{"formula": "LiCu2Si", "sg": "Fm-3m", "case": "(110) face, 4.0 Å film", "xc": "rMS-RPBEl", "work function [eV]": 3.31}
{"formula": "Pd13Si2", "sg": "P-1", "case": "(100) face, 9.7 Å film", "xc": "WC", "density of states within about 0.2 eV of the Fermi level [states/eV per atom]": 0.889}
{"formula": "Cs3ReO4", "sg": "I-42m", "case": "(100) surface, 10.1 Å film", "xc": "HSE06", "theoretical smallest direct gap [eV]": 1.941}
{"formula": "Fr2AgAuCl6", "sg": "I4/mmm", "case": "(100) face, 3.6 Å film", "xc": "PBEsol", "surface energy [J/m2]": 0.15}